AlH3(NMe3) adsorbed on Ir(111), with a quarter layer of O in fcc hollows (2×2), adsorbed without dissociation, 0.98/nm²
functional: r2SCAN+rVV10
remark: at best metastable, as a reacted form is lower in r2SCAN+rVV10
shortest bond length between an H atom of the adsorbate and an Ir atom of the surface: 2.02 Å
largest C-H bond length change upon adsorption: 0.048 Å
largest Al-N bond length change upon adsorption: 0.035 Å
largest C-N bond length change upon adsorption: -0.025 Å